First-principles data

Ta<sub>4</sub>Nb<sub>2</sub>VC<sub>7</sub> (R3m, #160), Si<sub>C</sub> center (site 6 of 7), 14.3% Si-doped by HISS → density of states within about 0.4 eV of the Fermi level 0.342 states/eV per atom
MnCoPtGa (F-43m), (110) surface, 8.4 Å film by HSE06 → computed band gap 0.00 eV